| formula | space group | method | magnetic moment per atom [μB per atom] |
|---|---|---|---|
| SrPdMnGe2 | I-4m2 | r2SCAN meta-GGA | 0.70 |